Calculated properties

HSE06 hybrid DFT gives S<sub>6</sub>Sn<sub>2</sub>Ti in P-31m a computed smallest direct gap of 1.166 eV.